compound	space group	system	functional	remark	result
HfGa (11-20)	P-6m2, no. 187	d_slab = 6.2 Å	GGA-PBEsol	doubtful: it includes the strain energy of another functional's geometry	γ_surf 1.44 J/m²
Si2P2S	Cmc2_1, no. 36	-	GGA-PBE	doubtful: it includes the strain energy of another functional's geometry	formation energy from the elements -0.25 eV per atom